At the rVV10 level, a free-standing 2D crystal of monoclinic ordered MoS<sub>1.5</sub>Te<sub>0.5</sub> (C2/m, monoclinic) (1L) (remark: doubtful) shows an EA of 3.79 eV.
At the DFT (LDA) level, the (100) surface plane of orthorhombic V<sub>5</sub>Ti (Cmmm, orthorhombic) (8.6 Å thick film) (remark: doubtful: it includes the strain energy of another functional's geometry) shows a specific surface energy of 2.64 J m-2.
At the DFT (PBEsol) level, Al substituting for Cr in L12 CrPt3 (Pm-3m) (1 in 8) shows a substitution energy of -1.72 eV.
At the DFT (r2SCAN) level, hexagonal ZnAu<sub>3</sub> (P-6m2, hexagonal) shows a length of lattice vector a of 2.954 Å and a unit-cell parameter c of 8.903 Å.
At the DFT (PBEsol) level, tetragonal CrW<sub>3</sub>V<sub>4</sub> (P4/mmm, tetragonal) shows a D(E) averaged from about 0.2 eV below to about 0.2 eV above E<sub>F</sub> of 0.848 states/eV per atom.
According to DFT (PBEsol), orthorhombic RhHfAs (Pnma, orthorhombic) (remark: without LO-TO splitting) has a highest-frequency Γ mode without LO–TO splitting of 265 cm^-1.
At the hybrid DFT (HSE06) level, monoclinic CuCo<sub>3</sub>Y<sub>8</sub>S<sub>4</sub> (Cm, monoclinic) shows a calculated bandgap of 0.00 eV.
According to r²SCAN+SOC, a neutral Rh-on-Cu antisite (next to 10 Cu and 2 Rh) in RhCu7 (Fm-3m) (32-atom cell) has a D(E) averaged from about 0.4 eV below to about 0.4 eV above E<sub>F</sub> of 0.475 states/eV per atom.
At the rVV10 level, a sheet of Ag2HfCl6 (P-31m) (2 layers) shows a valence band maximum below the vacuum level of 6.97 eV.
At the DFT (r2SCAN) level, U2Ir2Tl (P4/mbm) (remark: doubtful) shows a formation energy per atom of -0.50 eV per atom.
According to DFT (PBEsol), monoclinic Al<sub>8</sub>AuPd<sub>7</sub> (Cm, monoclinic) (remark: doubtful: the cell and its end members may not have kept one structure) has an enthalpy of mixing ΔH<sub>mix</sub> from the Pnma end members AuAl and PdAl of -6.563 meV/atom.
According to hybrid DFT (HSE06), a neutral P vacancy in Na4Ag2PSb (Amm2) (32-atom cell) has a calculated largest spacing between adjacent energy levels near the Fermi level of 0.694 eV and a calculated occupied-unoccupied gap of 0.000 eV.
According to DFT (r2SCAN), BaNiRuGe2 (I-4m2) has a length of lattice vector a of 4.053 Å, a unit-cell parameter c of 12.67 Å, a theoretical density of 7.057 g/cm^3, an average nearest-neighbour interatomic distance of 2.598 Å and a minimum distance between any two atoms of 2.387 Å.
According to r²SCAN+D3(BJ)-ATM+SOC, Al at the Zn position (site 1 of 2) in beta-ZnP<sub>2</sub> (1 out of 8) has a substitution energy of 0.44 eV.
At the DFT (PBEsol) level, As at the P position in orthorhombic Ag<sub>2</sub>PO<sub>4</sub> (Fddd, orthorhombic) (1 out of 6) shows a substitution energy of 3.85 eV.
According to DFT (r2SCAN), the (010) surface plane of monoclinic RhLa<sub>2</sub>MgO<sub>6</sub> (P2<sub>1</sub>/c, monoclinic) (8.4 Å thick film) has a net magnetization of 0.10 μB per atom.
According to hybrid DFT (HSE06), rhombohedral Cd<sub>6</sub>SO<sub>5</sub> (R3, rhombohedral) has an enthalpy of mixing ΔH<sub>mix</sub> from the P63mc end members CdO and CdS of 29.54 meV/atom.
According to DFT (r2SCAN), the (001) surface plane of tetragonal Ag<sub>2</sub>Pt<sub>3</sub> (I4/mmm, tetragonal) (10.1 Å thick film) has a work function of 4.34 eV.
According to optB88-vdW, a neutral C vacancy defect (site 3 of 4) in trigonal ZrHf<sub>5</sub>C<sub>4</sub>N<sub>2</sub> (P3m1, trigonal) (48-site supercell, all Δμ = 0 relative to the elemental phases) (remark: doubtful: it includes the strain energy of another functional's geometry) has a defect formation energy of 2.05 eV.
According to rVV10, Na at the Hf position in 1T-HfTe<sub>2</sub> (P-3m1, trigonal) (1 out of 9) has a substitution energy of 1.90 eV.
At the rev-vdW-DF2 level, GeAsF5 (P1) shows a CBM effective mass of 1.46 m₀.
At the DFT (r2SCAN) level, Zn at the In position in rhombohedral InScS<sub>2</sub> (R-3m, rhombohedral) (1 out of 7) (remark: doubtful: the cell's symmetry or starting geometry may have kept it from a lower structure) shows an average distance from the impurity site to the 6 nearest atoms of 3.069 Å.
According to BLYP, a neutral Ir interstitial in La7Ir3 (P63mc) (40-atom cell) has a D(E) averaged from about 0.4 eV below to about 0.4 eV above E<sub>F</sub> of 1.028 states/eV per atom.
According to DFT (PBEsol), CaMg5AlIn (C2/c) (remark: doubtful: the k-mesh, or the interpolation on it, may be too coarse) has a length of lattice vector a of 9.864 Å, a unit-cell parameter b of 11.69 Å, a unit-cell parameter c of 6.868 Å and a β (conventional cell) of 110.4 deg.